DFT results

At the PW6B95-D3(BJ)//ωB97X-D3(BJ) level, gaseous Ni(CH3N(CH3)CH2CH(CH2)O)(dmap) (dmap: 1-dimethylamino-2-propoxide) shows an energy of the quartet relative to the doublet of 16.2 kJ/mol.
At the ωB97M(2)//PBE0-D3(BJ) level, gaseous Co(dmap)2 (dmap: 1-dimethylamino-2-propoxo) shows an energy of the quartet relative to the doublet of 68.4 kJ/mol.
At the ωB97M(2)//PBE0-D3(BJ) level, gaseous TaEt2 shows an energy of the quartet relative to the doublet of 27.3 kJ/mol.
At the ωB97M-V//PBE0-D3(BJ) level, gaseous Co(dmamp)2 (dmamp: 1-dimethylamino-2-methyl-2-propoxo) shows an energy of the quartet relative to the doublet of 20.3 kJ/mol.